compound, symmetry, system, functional, remark, substitution energy [eV]
zinc nitride (ZnN6), P1, "Al_Zn center, 1-in-4 replacement", vdW-DF-cx, doubtful: it includes the strain energy of another functional's geometry, -0.79
molybdenum phosphide (MoP2), Cmc2_1, "Rh_Mo center, 1-in-12 replacement", r2SCAN+SOC, doubtful: it includes the strain energy of another functional's geometry, 1.11
m-LaVO4, -, "Ti_V center, 1-in-4 replacement", PBEsol, doubtful: two programs disagree under PBEsol, 1.38
VSiC2, P3m1, "P_Si center (site 2 of 3), 1-in-12 replacement", r²SCAN, -, 0.70
TiAg2, P6/mmm, "In substituting for Ag, 1 in 18", HSE06, "doubtful: the cells may differ in a second way, such as a distortion that only some of them made, so their differences needn't come from the stated change", -0.97
KClF2, R-3m, "Br substituting for Cl, 1 in 8", r²SCAN, -, -0.44
scandium iron silicide (ScFeSi), P4/nmm, "Os_Fe center, 1-in-8 replacement", SevenNet-0 (machine-learned potential), -, 0.25
Sr3Zn3Ga, P-1, "Al substituting for Zn (next to 2 Zn), 1 in 12", r²SCAN, -, 0.03
Ag3NO3Se, R3c, "As_N center, 1-in-4 replacement", r²SCAN, -, -1.09
indium aluminum arsenide (In5Al2As7), I-4m2, "Ti_In center (site 3 of 3), 1-in-10 replacement", r2SCAN+D3(BJ), doubtful: it includes the strain energy of another functional's geometry, 0.29
Pd2GeSi, P4mm, "Pt_Pd center (10-fold site), 1-in-16 replacement", PBEsol, -, -0.04
AgCu2PS4, Pmn2_1, "Ni_Ag center, 1-in-4 replacement", vdW-DF-C09, doubtful: it includes the strain energy of another functional's geometry, 0.29
AgNiTe2, R-3m, "Co substituting for Ag, 1 in 7", PBEsol, -, 0.78
La2Au3Cu intermetallic, Pmm2, "Ni_Au center (next to 3 Au), 1-in-12 replacement", PBEsol, -, 0.92
Sc4ZrAg3, P4/mmm, "Au substituting for Ag (14-fold site), 1 in 12", SOGGA11, doubtful: it includes the strain energy of another functional's geometry, -1.22
Ta4MoSSe9, Cm, "As substituting for Se (site 9 of 9), 1 in 27", rVV10, -, 1.34